Simulation summary

crystal; case; method; remark; result
hydrogen interstitial near the heterointerface of an amorphous HfO2 film on amorphous InGaZnO4; depth of 6.8 Å in amorphous InGaZnO4 from interface 1, 1 O neighbor(s) in charge state +1, 1 O neighbor(s) in charge state -1; r2SCAN; "one site in one model; shallow levels aren't counted"; stable charge state q for any EF in the a-InGaZnO4 gap 1 e
amorphous InGaZnO4 with a low mass density of 4.75 g cm⁻³; O atom (bonded to 2 In, 1 Ga and 1 Zn at 1.94 to 2.27 Å), no defects, quench #7; HSE06 on r²SCAN geometries; "such values missed their lab check; a learned potential made the glass; the sign means little, as η is near 1"; C_Q(¹⁷O) 2.54 MHz
InF3(01-12); reaction In* + 3 F* + 3 SiI4(g) → In vacancy + InI3(g) + 3 SiFI3(g) at a top In atom (originally bonded to 6 F), 1.17 nm² cell; HSE06-D3(BJ)//r²SCAN+rVV10; r2SCAN+rVV10 missed its lab check on which materials etch; overall reaction energy, normalised to the number of atoms removed 0.47 eV
clean molybdenum (110) surface; "reaction MoCl5 → MoCl4* + Cl* at a full inhibitor layer of methanethiol (bound by MeSH → CH3S* + ½ H2; 7.8 per nm²), 1.54 nm² surface unit cell, gas-phase pressure of 10 Pa"; transition-state theory on rev-vdW-DF2//r²SCAN+rVV10; "not checked against measurements; a product has no bond to the surface, and might desorb; an unconfirmed saddle; each molecule is taken to wait as the bound ion; the adsorbed precursor is ionized, so this holds only at about one per cell; the product can fall back, so it assumes a further step that takes 1 s; with estimated vibrations"; "log₁₀ of the net reaction rate per surface site (s⁻¹) at 250 °C, side reactions ignored -11.8; log₁₀ of the net reaction rate per surface site (s⁻¹) at 400 °C, side reactions ignored -9.5; log₁₀ of the net reaction rate per surface site (s⁻¹) at 550 °C, side reactions ignored -9.1"
Ge; Br interstitial, at the energy minimum of the migration path; DD-r²SCAN; the same calculation in r2SCAN missed its lab check; "lowest of the three principal elastic dipole components, charge +1, Fermi level pinned to the VBM (positive = lattice dilation) 6.6 eV; second-largest principal value of the elastic dipole tensor Pij at q = +1 with the Fermi level at the valence band edge (positive sign for expansion) 8.7 eV; highest elastic dipole principal value for the defect with charge +1, Fermi level at the top of the valence band (expansion positive) 29.8 eV"
a-SiO2 with an OH site density of 4.1 sites/nm²; reaction O-H* + BCl3 → O-BCl2* + HCl, 1.45 nm² surface unit cell, gas-phase pressure of 10 Pa; transition-state theory on ωB97M-V//r²SCAN+rVV10; "not checked against measurements; one patch of a glass that a learned potential made; the slab has a lower form"; "Ea,des of the gaseous product at 250 °C (Arrhenius) 0.25 eV; log10 k_des (k_des in s⁻¹) for the gaseous product at 250 °C 13.0"
m-HfO2; La replacing Hf, charge +2, spin 3/2, about C1 symmetry, nucleus: O with 1 O at 2.09 Å and 4 Hf at 2.20 to 2.45 Å, 7.0 Å from the atom with the most spin; DD-PBE0 on HSE06 geometries; a lower, rearranged state exists; "¹⁷O isotropic hyperfine coupling constant -23.9 MHz; anisotropic ¹⁷O hyperfine coupling constant b (A∥ = a + 2b) -24.4 MHz; ¹⁷O nuclear quadrupole coupling e²Qq/h -7.18 MHz; Voronoi spin population of the atom 0.451 electrons"
reaction Hdmap* → dmap* + H* on Ni/Si-terminated NiSi(010) (axes b < a < c); Hdmap: 1-dimethylamino-2-propanol, dmap: 1-dimethylamino-2-propoxide; harmonic transition-state theory on r²SCAN+rVV10//rev-vdW-DF2; the same calculation in rev-vdW-DF2 missed its lab check on barriers; "log10 of the forward rate constant in s⁻¹ at 200 °C 13.0; log10 of the forward rate constant in s⁻¹ at 300 °C 13.1; log10 of the forward rate constant in s⁻¹ at 400 °C 13.1; log10 of the reverse rate constant in s⁻¹ at 300 °C, per site at unit coverages -0.3; reactive sticking coefficient at 300 °C (log10) 0.0"